La3NSe3 (#14); r2SCAN+rVV10; mean Bader basin volume (La) 22.0 Å³; mean Bader basin volume (N) 14.2 Å³; mean Bader basin volume (Se) 34.9 Å³
Zn4Sr3Ge4 (#71); r2SCAN; mean Bader basin volume (Sr) 18.6 Å³; mean Bader basin volume (Zn) 17.6 Å³; mean Bader basin volume (Ge) 27.4 Å³
NiNa2F5 (#15); r2SCAN+U; mean Bader basin volume (Na) 8.4 Å³; mean Bader basin volume (Ni) 7.1 Å³; mean Bader basin volume (F) 15.1 Å³
Ta2Se3 (#11); r2SCAN; mean Bader basin volume (Ta) 14.6 Å³; mean Bader basin volume (Se) 24.2 Å³
Remeika phase Sn13Ru4La3; r2SCAN; mean Bader basin volume (La) 22.6 Å³; mean Bader basin volume (Ru) 20.9 Å³; mean Bader basin volume (Sn) 24.9 Å³
Y5Co2Ag (I4/mcm); r2SCAN; mean Bader basin volume (Y) 19.5 Å³; mean Bader basin volume (Co) 28.7 Å³; mean Bader basin volume (Ag) 36.8 Å³
Zn2RaO3 (#139); r2SCAN; mean Bader basin volume (Ra) 25.3 Å³; mean Bader basin volume (Zn) 9.3 Å³; mean Bader basin volume (O) 13.0 Å³
CuOsCl6 (C2/m); r2SCAN+U+rVV10; mean Bader basin volume (Cu) 11.2 Å³; mean Bader basin volume (Os) 13.9 Å³; mean Bader basin volume (Cl) 26.2 Å³
Ni2Ir (C2/m); r2SCAN; mean Bader basin volume (Ni) 10.2 Å³; mean Bader basin volume (Ir) 15.6 Å³
Cr6RhIr5 (Immm); r2SCAN; mean Bader basin volume (Cr) 9.7 Å³; mean Bader basin volume (Rh) 15.9 Å³; mean Bader basin volume (Ir) 17.9 Å³
ScCoAgF6 (#163); r2SCAN+U; mean Bader basin volume (Ag) 20.4 Å³; mean Bader basin volume (Co) 9.4 Å³; mean Bader basin volume (Sc) 8.2 Å³; mean Bader basin volume (F) 15.2 Å³
Al2Rh (#227); r2SCAN; mean Bader basin volume (Rh) 29.8 Å³; mean Bader basin volume (Al) 7.4 Å³
AlGa3Zn2 (#11); r2SCAN; mean Bader basin volume (Zn) 17.0 Å³; mean Bader basin volume (Ga) 20.4 Å³; mean Bader basin volume (Al) 13.0 Å³
Al7Ga3Zn2 (#10); r2SCAN; mean Bader basin volume (Zn) 17.1 Å³; mean Bader basin volume (Ga) 20.0 Å³; mean Bader basin volume (Al) 15.0 Å³
In9Ru4Y11 (#65); r2SCAN; mean Bader basin volume (Y) 17.1 Å³; mean Bader basin volume (Ru) 26.8 Å³; mean Bader basin volume (In) 31.6 Å³
Pt3Sb (#65); r2SCAN; mean Bader basin volume (Pt) 17.5 Å³; mean Bader basin volume (Sb) 15.5 Å³
HgCaK2F6 (#14); r2SCAN; mean Bader basin volume (K) 19.5 Å³; mean Bader basin volume (Ca) 11.5 Å³; mean Bader basin volume (Hg) 18.2 Å³; mean Bader basin volume (F) 16.7 Å³
AgRbSe (#187); r2SCAN+rVV10; mean Bader basin volume (Rb) 27.3 Å³; mean Bader basin volume (Ag) 25.9 Å³; mean Bader basin volume (Se) 33.9 Å³
NbTi4N2 (#166); r2SCAN; mean Bader basin volume (Ti) 11.7 Å³; mean Bader basin volume (Nb) 23.7 Å³; mean Bader basin volume (N) 11.2 Å³
Sc6Si2Se3S (#12); r2SCAN; mean Bader basin volume (Sc) 11.3 Å³; mean Bader basin volume (Si) 29.5 Å³; mean Bader basin volume (Se) 29.4 Å³; mean Bader basin volume (S) 26.1 Å³
C14H9ClF2O2S (#2); r2SCAN+rVV10; mean Bader basin volume (C) 10.7 Å³; mean Bader basin volume (H) 6.3 Å³; mean Bader basin volume (O) 18.5 Å³; mean Bader basin volume (S) 7.0 Å³; mean Bader basin volume (Cl) 31.4 Å³; mean Bader basin volume (F) 15.9 Å³
FeAsTe (P21); r2SCAN; mean Bader basin volume (Fe) 11.4 Å³; mean Bader basin volume (As) 19.3 Å³; mean Bader basin volume (Te) 23.2 Å³
NaLiThBr6 (P-31c); r2SCAN+rVV10; mean Bader basin volume (Na) 9.8 Å³; mean Bader basin volume (Li) 3.9 Å³; mean Bader basin volume (Th) 21.2 Å³; mean Bader basin volume (Br) 40.2 Å³
Zr8CuAg3 (P4/mmm); r2SCAN; mean Bader basin volume (Zr) 19.0 Å³; mean Bader basin volume (Cu) 19.9 Å³; mean Bader basin volume (Ag) 24.1 Å³